Relaxed structures from a DFT study of N on O's site at the threading edge (a-type) dislocation in ZnO (P63mc)

They can include metastable forms and reference structures, such as a clean host or a free molecule. Learned potentials proposed many of the starting structures, and made any amorphous part.

The defect in the perfect supercell (NO335Zn336, charge -1), relaxed in r2SCAN:
672
Lattice="17.7938 -19.6126 0 21.0291 19.6126 0 0 0 10.4225" pbc="T T T"
Zn 19.412 1.865 0
Zn 22.648 1.865 -0.001
Zn 17.794 4.667 0
Zn 21.029 4.667 0
Zn 19.412 7.469 -0.001
O 17.794 -17.778 1.948
O 16.146 -14.925 1.947
O 19.441 -14.925 1.948
O 22.667 -14.937 1.95
O 14.544 -12.126 1.949
O 17.794 -12.132 1.93
O 21.045 -12.127 1.95
O 1.622 -0.954 1.95
O 37.201 -0.954 1.95
O 3.243 1.864 1.931
O 35.58 1.864 1.931
O 33.95 4.676 1.949
O 11.314 -12.136 1.962
O 24.274 -12.136 1.963
O 9.701 -9.336 1.969
O 12.935 -9.331 1.964
O 16.175 -9.334 1.957
O 19.414 -9.335 1.958
O 22.654 -9.332 1.964
O 25.887 -9.336 1.97
O 8.087 -6.536 1.97
O 11.321 -6.534 1.97
O 14.558 -6.535 1.968
O 17.795 -6.535 1.967
O 21.031 -6.535 1.969
O 24.268 -6.534 1.972
O 27.502 -6.536 1.974
O 30.736 -6.538 1.973
O 6.471 -3.737 1.967
O 9.706 -3.734 1.97
O 12.942 -3.735 1.972
O 16.177 -3.735 1.973
O 19.412 -3.735 1.973
O 22.648 -3.735 1.974
O 25.883 -3.735 1.974
O 29.118 -3.736 1.973
O 32.352 -3.738 1.969
O 4.856 -0.937 1.957
O 8.09 -0.934 1.966
O 11.325 -0.935 1.972
O 14.56 -0.935 1.975
O 17.795 -0.935 1.976
O 21.03 -0.935 1.977
O 24.264 -0.935 1.976
O 27.499 -0.935 1.973
O 30.733 -0.936 1.967
O 33.968 -0.938 1.958
O 6.476 1.868 1.957
O 9.709 1.867 1.968
O 12.943 1.866 1.974
O 16.178 1.866 1.977
O 19.412 1.866 1.978
O 22.646 1.866 1.977
O 25.881 1.866 1.975
O 29.115 1.866 1.969
O 32.348 1.867 1.958
O 8.099 4.671 1.965
O 11.329 4.669 1.972
O 14.562 4.668 1.977
O 17.795 4.667 1.978
O 21.029 4.667 1.978
O 24.262 4.668 1.977
O 27.495 4.669 1.972
O 30.725 4.671 1.964
O 9.712 7.473 1.971
O 12.945 7.47 1.975
O 16.178 7.469 1.977
O 19.412 7.468 1.978
O 22.646 7.469 1.977
O 25.879 7.47 1.974
O 29.112 7.472 1.97
O 11.327 10.274 1.974
O 14.56 10.271 1.975
O 17.794 10.269 1.976
O 21.029 10.269 1.975
O 24.263 10.27 1.974
O 27.497 10.272 1.972
O 16.175 13.07 1.972
O 19.411 13.069 1.971
O 22.647 13.069 1.97
O 25.882 13.071 1.97
O 17.791 15.867 1.965
O 21.029 15.866 1.963
O 24.267 15.868 1.964
Zn 17.793 -15.876 2.478
Zn 14.556 -15.877 2.553
Zn 21.032 -15.877 2.553
Zn 12.943 -13.076 2.58
Zn 16.175 -13.072 2.553
Zn 19.412 -13.072 2.552
Zn 22.645 -13.076 2.581
Zn 11.324 -10.273 2.592
Zn 14.558 -10.271 2.584
Zn 17.794 -10.282 2.575
Zn 21.03 -10.272 2.585
Zn 24.264 -10.274 2.593
Zn 27.5 -10.274 2.599
Zn 9.706 -7.47 2.597
Zn 12.941 -7.47 2.595
Zn 16.177 -7.476 2.591
Zn 19.411 -7.476 2.592
Zn 22.648 -7.471 2.596
Zn 25.883 -7.472 2.599
Zn 29.118 -7.472 2.601
Zn 4.854 -4.67 2.595
Zn 8.087 -4.667 2.597
Zn 11.322 -4.668 2.598
Zn 14.559 -4.672 2.598
Zn 17.794 -4.673 2.599
Zn 21.029 -4.673 2.6
Zn 24.266 -4.67 2.601
Zn 27.502 -4.669 2.601
Zn 30.737 -4.669 2.599
Zn 3.236 -1.869 2.585
Zn 6.467 -1.864 2.591
Zn 9.703 -1.866 2.597
Zn 12.94 -1.869 2.601
Zn 16.176 -1.871 2.602
Zn 19.412 -1.871 2.603
Zn 22.648 -1.87 2.603
Zn 25.884 -1.868 2.602
Zn 29.121 -1.867 2.599
Zn 32.357 -1.865 2.592
Zn 35.588 -1.869 2.586
Zn 1.62 0.932 2.552
Zn 4.846 0.939 2.576
Zn 8.084 0.936 2.591
Zn 11.321 0.933 2.599
Zn 14.558 0.932 2.603
Zn 17.794 0.931 2.605
Zn 21.03 0.931 2.605
Zn 24.266 0.932 2.604
Zn 27.503 0.934 2.6
Zn 30.74 0.935 2.592
Zn 33.979 0.939 2.575
Zn 37.204 0.932 2.553
Zn 6.472 3.736 2.586
Zn 9.706 3.734 2.596
Zn 12.941 3.733 2.602
Zn 16.177 3.733 2.605
Zn 19.412 3.733 2.606
Zn 22.647 3.734 2.605
Zn 25.882 3.734 2.602
Zn 29.117 3.735 2.597
Zn 32.351 3.736 2.585
Zn 8.088 6.536 2.593
Zn 11.323 6.536 2.6
Zn 14.559 6.535 2.604
Zn 17.794 6.535 2.605
Zn 21.029 6.536 2.605
Zn 24.265 6.536 2.603
Zn 27.5 6.537 2.6
Zn 30.735 6.537 2.593
Zn 12.941 9.338 2.602
Zn 16.176 9.338 2.604
Zn 19.412 9.338 2.604
Zn 22.647 9.339 2.603
Zn 25.883 9.339 2.601
Zn 29.118 9.339 2.598
Zn 14.559 12.14 2.601
Zn 17.794 12.141 2.6
Zn 21.03 12.141 2.599
Zn 24.265 12.141 2.599
Zn 27.5 12.141 2.599
Zn 16.176 14.942 2.597
Zn 19.412 14.944 2.593
Zn 22.647 14.944 2.593
Zn 21.03 17.747 2.581
O 14.545 -15.883 4.533
O 17.793 -15.876 4.477
O 21.043 -15.882 4.533
O 16.174 -13.059 4.533
O 19.413 -13.06 4.533
O 1.629 0.926 4.533
O 37.193 0.925 4.533
O 12.936 -13.072 4.559
O 22.652 -13.072 4.559
O 11.319 -10.27 4.57
O 14.555 -10.268 4.563
O 17.794 -10.269 4.555
O 21.033 -10.268 4.564
O 24.269 -10.271 4.571
O 27.503 -10.273 4.577
O 9.703 -7.47 4.576
O 12.939 -7.468 4.573
O 16.176 -7.47 4.57
O 19.413 -7.47 4.57
O 22.65 -7.469 4.575
O 25.885 -7.47 4.578
O 29.12 -7.472 4.58
O 4.853 -4.672 4.573
O 8.087 -4.669 4.575
O 11.322 -4.667 4.577
O 14.558 -4.669 4.577
O 17.794 -4.67 4.577
O 21.03 -4.669 4.578
O 24.267 -4.668 4.58
O 27.502 -4.669 4.58
O 30.736 -4.671 4.578
O 3.237 -1.873 4.563
O 6.471 -1.868 4.569
O 9.705 -1.867 4.576
O 12.941 -1.868 4.579
O 16.177 -1.869 4.581
O 19.412 -1.869 4.582
O 22.648 -1.868 4.582
O 25.883 -1.868 4.581
O 29.118 -1.868 4.577
O 32.352 -1.87 4.57
O 35.586 -1.874 4.564
O 4.855 0.933 4.556
O 8.09 0.934 4.57
O 11.324 0.934 4.578
O 14.559 0.933 4.582
O 17.794 0.932 4.583
O 21.03 0.932 4.583
O 24.264 0.932 4.582
O 27.499 0.933 4.578
O 30.734 0.933 4.571
O 33.967 0.932 4.556
O 6.477 3.737 4.564
O 9.71 3.736 4.575
O 12.944 3.734 4.581
O 16.178 3.733 4.583
O 19.412 3.733 4.584
O 22.646 3.733 4.583
O 25.88 3.734 4.581
O 29.114 3.735 4.575
O 32.346 3.736 4.563
O 8.093 6.539 4.572
O 11.327 6.537 4.579
O 14.561 6.535 4.582
O 17.795 6.535 4.584
O 21.029 6.535 4.583
O 24.263 6.535 4.582
O 27.497 6.537 4.578
O 30.73 6.539 4.571
O 12.943 9.338 4.581
O 16.177 9.336 4.582
O 19.412 9.336 4.582
O 22.646 9.336 4.581
O 25.88 9.338 4.58
O 29.115 9.34 4.576
O 14.559 12.139 4.58
O 17.794 12.137 4.579
O 21.029 12.137 4.578
O 24.264 12.138 4.578
O 27.499 12.14 4.577
O 16.176 14.939 4.575
O 19.411 14.938 4.572
O 22.647 14.938 4.571
O 21.029 17.74 4.559
Zn 17.794 -17.731 5.126
Zn 16.187 -14.949 5.127
Zn 19.4 -14.949 5.126
Zn 22.637 -14.946 5.183
Zn 17.794 -12.151 5.178
Zn 11.327 -12.143 5.194
Zn 14.565 -12.147 5.183
Zn 21.022 -12.148 5.183
Zn 24.261 -12.144 5.195
Zn 9.706 -9.339 5.202
Zn 12.942 -9.342 5.197
Zn 16.178 -9.347 5.191
Zn 19.41 -9.348 5.191
Zn 22.646 -9.343 5.198
Zn 25.882 -9.341 5.203
Zn 8.087 -6.536 5.204
Zn 11.322 -6.538 5.203
Zn 14.56 -6.542 5.201
Zn 17.794 -6.544 5.2
Zn 21.028 -6.543 5.202
Zn 24.265 -6.539 5.205
Zn 27.502 -6.538 5.207
Zn 30.737 -6.536 5.207
Zn 6.467 -3.732 5.2
Zn 9.703 -3.734 5.203
Zn 12.94 -3.737 5.205
Zn 16.176 -3.74 5.206
Zn 19.412 -3.74 5.206
Zn 22.647 -3.739 5.207
Zn 25.884 -3.736 5.207
Zn 29.121 -3.735 5.205
Zn 32.357 -3.732 5.202
Zn 1.615 -0.923 5.183
Zn 4.847 -0.927 5.191
Zn 8.083 -0.931 5.199
Zn 11.32 -0.934 5.205
Zn 14.557 -0.936 5.208
Zn 17.794 -0.937 5.209
Zn 21.03 -0.937 5.21
Zn 24.266 -0.936 5.209
Zn 27.504 -0.934 5.206
Zn 30.741 -0.932 5.2
Zn 33.977 -0.928 5.191
Zn 37.208 -0.924 5.183
Zn 3.226 1.874 5.179
Zn 6.462 1.87 5.191
Zn 9.701 1.868 5.202
Zn 12.939 1.866 5.207
Zn 16.176 1.865 5.21
Zn 19.412 1.865 5.211
Zn 22.648 1.865 5.21
Zn 25.885 1.866 5.208
Zn 29.123 1.868 5.202
Zn 32.361 1.87 5.191
Zn 35.597 1.873 5.179
Zn 8.084 4.669 5.198
Zn 11.322 4.669 5.205
Zn 14.558 4.668 5.21
Zn 17.794 4.667 5.211
Zn 21.03 4.667 5.211
Zn 24.265 4.668 5.209
Zn 27.502 4.669 5.205
Zn 30.739 4.669 5.198
Zn 33.98 4.668 5.183
Zn 9.705 7.47 5.203
Zn 12.941 7.47 5.208
Zn 16.177 7.47 5.21
Zn 19.412 7.47 5.211
Zn 22.647 7.47 5.21
Zn 25.883 7.471 5.207
Zn 29.119 7.471 5.203
Zn 11.324 10.273 5.207
Zn 14.56 10.273 5.208
Zn 17.795 10.273 5.208
Zn 21.03 10.273 5.208
Zn 24.264 10.273 5.207
Zn 27.5 10.273 5.205
Zn 16.178 13.076 5.205
Zn 19.413 13.076 5.204
Zn 22.646 13.077 5.203
Zn 25.881 13.077 5.204
Zn 17.797 15.88 5.198
Zn 21.03 15.882 5.195
Zn 24.262 15.881 5.197
O 17.794 -17.755 7.086
O 16.166 -14.937 7.087
O 19.421 -14.937 7.086
O 22.65 -14.942 7.159
O 11.319 -12.138 7.172
O 14.556 -12.139 7.159
O 17.794 -12.145 7.155
O 21.032 -12.139 7.159
O 24.269 -12.139 7.172
O 9.703 -9.337 7.18
O 12.939 -9.337 7.174
O 16.178 -9.339 7.169
O 19.411 -9.339 7.169
O 22.649 -9.337 7.175
O 25.885 -9.338 7.181
O 8.087 -6.536 7.182
O 11.323 -6.535 7.181
O 14.56 -6.537 7.179
O 17.795 -6.537 7.178
O 21.029 -6.538 7.18
O 24.266 -6.536 7.183
O 27.501 -6.537 7.185
O 30.736 -6.538 7.185
O 6.471 -3.735 7.179
O 9.706 -3.735 7.182
O 12.942 -3.736 7.183
O 16.177 -3.736 7.184
O 19.412 -3.736 7.185
O 22.647 -3.736 7.186
O 25.883 -3.736 7.186
O 29.118 -3.736 7.184
O 32.353 -3.736 7.18
O 1.618 -0.936 7.159
O 4.853 -0.932 7.169
O 8.088 -0.933 7.178
O 11.324 -0.935 7.183
O 14.56 -0.935 7.186
O 17.795 -0.935 7.188
O 21.029 -0.935 7.188
O 24.265 -0.935 7.187
O 27.5 -0.935 7.184
O 30.735 -0.935 7.179
O 33.97 -0.933 7.169
O 37.205 -0.936 7.159
O 3.232 1.87 7.155
O 6.47 1.867 7.169
O 9.707 1.867 7.18
O 12.942 1.866 7.186
O 16.177 1.866 7.189
O 19.412 1.866 7.189
O 22.647 1.866 7.189
O 25.882 1.866 7.186
O 29.117 1.866 7.181
O 32.353 1.867 7.169
O 35.591 1.87 7.155
O 8.092 4.67 7.175
O 11.326 4.669 7.184
O 14.56 4.668 7.188
O 17.795 4.667 7.189
O 21.029 4.667 7.189
O 24.263 4.668 7.188
O 27.497 4.668 7.183
O 30.732 4.67 7.175
O 33.967 4.671 7.159
O 9.71 7.472 7.182
O 12.943 7.47 7.186
O 16.177 7.469 7.188
O 19.412 7.469 7.189
O 22.646 7.469 7.188
O 25.88 7.47 7.186
O 29.114 7.472 7.181
O 11.326 10.273 7.185
O 14.56 10.271 7.187
O 17.794 10.27 7.187
O 21.029 10.27 7.186
O 24.264 10.271 7.185
O 27.498 10.273 7.183
O 16.176 13.072 7.183
O 19.411 13.071 7.182
O 22.647 13.072 7.181
O 25.882 13.074 7.182
O 17.793 15.874 7.176
O 21.029 15.872 7.172
O 24.265 15.875 7.175
Zn 14.587 -15.864 7.783
Zn 17.794 -15.877 7.828
Zn 21 -15.865 7.783
Zn 12.948 -13.078 7.79
Zn 16.18 -13.105 7.782
Zn 19.407 -13.107 7.782
Zn 22.64 -13.08 7.79
Zn 11.326 -10.275 7.803
Zn 14.562 -10.283 7.796
Zn 17.794 -10.291 7.794
Zn 21.026 -10.284 7.796
Zn 24.262 -10.277 7.803
Zn 27.499 -10.275 7.81
Zn 9.706 -7.471 7.808
Zn 12.942 -7.474 7.805
Zn 16.178 -7.48 7.804
Zn 19.41 -7.481 7.804
Zn 22.646 -7.476 7.807
Zn 25.882 -7.473 7.81
Zn 29.118 -7.471 7.812
Zn 4.851 -4.666 7.806
Zn 8.086 -4.667 7.808
Zn 11.322 -4.669 7.809
Zn 14.559 -4.674 7.81
Zn 17.794 -4.675 7.81
Zn 21.029 -4.675 7.811
Zn 24.265 -4.671 7.812
Zn 27.502 -4.669 7.812
Zn 30.738 -4.667 7.81
Zn 3.229 -1.859 7.796
Zn 6.463 -1.862 7.803
Zn 9.701 -1.866 7.808
Zn 12.939 -1.869 7.812
Zn 16.176 -1.871 7.813
Zn 19.412 -1.872 7.814
Zn 22.648 -1.871 7.814
Zn 25.885 -1.868 7.813
Zn 29.122 -1.866 7.81
Zn 32.36 -1.863 7.804
Zn 35.595 -1.859 7.796
Zn 4.837 0.943 7.794
Zn 8.079 0.937 7.804
Zn 11.32 0.933 7.811
Zn 14.557 0.932 7.814
Zn 17.794 0.931 7.816
Zn 21.03 0.931 7.816
Zn 24.267 0.932 7.815
Zn 27.504 0.934 7.811
Zn 30.744 0.937 7.804
Zn 33.986 0.943 7.794
Zn 1.593 0.954 7.783
Zn 37.231 0.954 7.782
Zn 6.46 3.737 7.796
Zn 9.701 3.735 7.807
Zn 12.94 3.734 7.813
Zn 16.176 3.733 7.816
Zn 19.412 3.733 7.817
Zn 22.648 3.734 7.816
Zn 25.884 3.734 7.813
Zn 29.122 3.735 7.807
Zn 32.364 3.737 7.796
Zn 8.084 6.535 7.804
Zn 11.322 6.536 7.811
Zn 14.558 6.536 7.815
Zn 17.794 6.536 7.816
Zn 21.03 6.536 7.816
Zn 24.265 6.536 7.814
Zn 27.502 6.536 7.811
Zn 30.739 6.536 7.803
Zn 12.941 9.338 7.813
Zn 16.177 9.338 7.814
Zn 19.412 9.339 7.814
Zn 22.647 9.339 7.814
Zn 25.883 9.339 7.812
Zn 29.119 9.339 7.808
Zn 14.56 12.142 7.812
Zn 17.795 12.142 7.811
Zn 21.03 12.143 7.81
Zn 24.265 12.143 7.81
Zn 27.5 12.142 7.809
Zn 16.179 14.946 7.807
Zn 19.413 14.947 7.804
Zn 22.646 14.947 7.803
Zn 21.03 17.754 7.79
N 17.794 -15.876 9.743
O 14.52 -15.865 9.754
O 21.068 -15.865 9.754
O 12.921 -13.063 9.768
O 22.667 -13.063 9.768
O 16.147 -13.047 9.754
O 19.441 -13.047 9.754
O 11.315 -10.266 9.781
O 14.548 -10.258 9.773
O 17.795 -10.273 9.771
O 21.041 -10.258 9.773
O 24.274 -10.266 9.782
O 27.506 -10.271 9.788
O 9.702 -7.467 9.786
O 12.937 -7.463 9.783
O 16.176 -7.471 9.782
O 19.413 -7.471 9.782
O 22.652 -7.464 9.785
O 25.887 -7.467 9.789
O 29.12 -7.471 9.79
O 4.856 -4.676 9.783
O 8.087 -4.668 9.786
O 11.321 -4.666 9.787
O 14.558 -4.669 9.788
O 17.794 -4.67 9.788
O 21.03 -4.669 9.79
O 24.267 -4.666 9.79
O 27.502 -4.668 9.79
O 30.736 -4.67 9.789
O 3.242 -1.884 9.773
O 6.47 -1.868 9.781
O 9.705 -1.866 9.787
O 12.941 -1.868 9.79
O 16.177 -1.869 9.792
O 19.412 -1.869 9.793
O 22.648 -1.868 9.793
O 25.884 -1.867 9.792
O 29.119 -1.868 9.788
O 32.354 -1.869 9.782
O 35.581 -1.885 9.773
O 1.627 0.895 9.754
O 4.853 0.935 9.77
O 8.089 0.935 9.782
O 11.325 0.934 9.789
O 14.56 0.932 9.793
O 17.795 0.932 9.794
O 21.029 0.932 9.795
O 24.264 0.932 9.793
O 27.5 0.933 9.79
O 30.735 0.934 9.782
O 33.971 0.933 9.771
O 37.196 0.895 9.754
O 6.489 3.738 9.773
O 9.715 3.735 9.785
O 12.946 3.734 9.791
O 16.178 3.733 9.794
O 19.412 3.733 9.795
O 22.645 3.733 9.794
O 25.878 3.733 9.791
O 29.109 3.735 9.785
O 32.334 3.737 9.773
O 8.1 6.541 9.782
O 11.33 6.537 9.789
O 14.562 6.535 9.793
O 17.795 6.534 9.795
O 21.029 6.534 9.794
O 24.262 6.535 9.793
O 27.494 6.536 9.789
O 30.724 6.54 9.782
O 12.944 9.338 9.792
O 16.177 9.335 9.793
O 19.411 9.335 9.793
O 22.646 9.335 9.792
O 25.88 9.337 9.79
O 29.113 9.34 9.787
O 14.559 12.137 9.79
O 17.793 12.134 9.789
O 21.029 12.134 9.789
O 24.265 12.135 9.788
O 27.499 12.139 9.788
O 16.173 14.935 9.785
O 19.41 14.931 9.782
O 22.649 14.931 9.782
O 21.029 17.721 9.768
Zn 17.793 -17.683 10.353
Zn 16.229 -14.973 10.352
Zn 19.358 -14.972 10.353
Zn 22.652 -14.936 10.393
Zn 17.794 -12.173 10.368
Zn 11.317 -12.137 10.406
Zn 14.55 -12.139 10.392
Zn 21.039 -12.139 10.393
Zn 24.271 -12.138 10.407
Zn 16.178 -9.351 10.4
Zn 19.41 -9.352 10.4
Zn 9.702 -9.336 10.413
Zn 12.937 -9.336 10.407
Zn 22.651 -9.338 10.408
Zn 25.886 -9.338 10.414
Zn 8.085 -6.534 10.415
Zn 11.321 -6.535 10.414
Zn 14.56 -6.542 10.411
Zn 17.794 -6.545 10.411
Zn 21.028 -6.543 10.412
Zn 24.267 -6.537 10.416
Zn 27.503 -6.536 10.418
Zn 30.738 -6.536 10.417
Zn 6.466 -3.731 10.411
Zn 9.702 -3.733 10.414
Zn 12.94 -3.737 10.416
Zn 16.176 -3.74 10.417
Zn 19.411 -3.74 10.417
Zn 22.647 -3.739 10.418
Zn 25.885 -3.736 10.418
Zn 29.122 -3.734 10.416
Zn 32.357 -3.732 10.412
Zn 1.614 -0.941 10.393
Zn 4.843 -0.925 10.4
Zn 8.081 -0.93 10.409
Zn 11.32 -0.934 10.416
Zn 14.558 -0.937 10.419
Zn 17.794 -0.938 10.42
Zn 21.03 -0.937 10.421
Zn 24.266 -0.936 10.42
Zn 27.504 -0.934 10.417
Zn 30.742 -0.931 10.411
Zn 33.981 -0.926 10.401
Zn 37.209 -0.942 10.393
Zn 3.207 1.885 10.368
Zn 6.458 1.873 10.4
Zn 9.7 1.868 10.412
Zn 12.939 1.866 10.418
Zn 16.176 1.865 10.421
Zn 25.885 1.866 10.419
Zn 29.123 1.868 10.412
Zn 32.365 1.872 10.4
Zn 35.616 1.884 10.368
Zn 8.091 4.671 10.408
Zn 11.325 4.669 10.417
Zn 14.559 4.668 10.421
Zn 24.264 4.668 10.421
Zn 27.499 4.669 10.416
Zn 30.732 4.671 10.408
Zn 33.965 4.676 10.392
Zn 9.71 7.472 10.415
Zn 12.943 7.471 10.419
Zn 16.177 7.469 10.421
Zn 22.647 7.469 10.421
Zn 25.881 7.47 10.419
Zn 29.115 7.472 10.414
Zn 11.326 10.274 10.418
Zn 14.56 10.272 10.42
Zn 17.795 10.271 10.42
Zn 21.029 10.271 10.419
Zn 24.264 10.271 10.418
Zn 27.498 10.273 10.416
Zn 16.177 13.073 10.416
Zn 19.412 13.071 10.415
Zn 22.647 13.072 10.415
Zn 25.881 13.074 10.415
Zn 17.795 15.873 10.409
Zn 21.029 15.87 10.407
Zn 24.264 15.874 10.408
